When YCo2Ge2 [I4/mmm] (-1.5% equibiaxial strain in (001)) is calculated with hybrid DFT (HSE06), the theoretical band gap is 0.0 eV. When InAlCl6 [C2] (+1% equibiaxial strain in (001)) is calculated with BEEF-vdW, the theoretical band gap is 3.5 eV. When RuSn [Pm-3m] is calculated with sX-LDA, the theoretical band gap is 0.0 eV. When cubic lithium antimonide ([110]–[001] shear strain: +2.4%) is calculated with hybrid DFT (HSE06), the theoretical band gap is 1.1 eV. In experiments on unstrained Li3Sb (β, Fm-3m), the band gap is 1.25 eV. When LiTiRuP [F-43m] is calculated with hybrid DFT (HSE06), the theoretical band gap is 1.8 eV. We ran hybrid DFT (HSE06) on Be3Zn3Se5Te [P3m1] and found that its theoretical band gap is 1.8 eV. We ran HISS on Ba2SeH2 [I4/mmm] and found that its theoretical band gap is 3.3 eV. When Sc6ZnGeN8 [P-42m] is calculated with evGW0@PBEsol, the theoretical band gap is 2.9 eV.